DFT-PBE gives Sc<sub>6</sub>OsPd<sub>2</sub> [P-62m] a density of 6.03 g/cm³, an energy above competing phases of 32 meV/atom, a cohesive energy of 5.05 eV/atom and a states at Fermi level of 1.69 per eV per atom.
DFT-PBE gives Fe4Ir2GaAs [P-4m2] a largest atomic moment of 2.84 μB, a magnetisation of 1.13 T, a size of the spin polarisation at Fermi level of 18 % and a lead of parallel spins over the best other order of 95 meV per magnetic atom.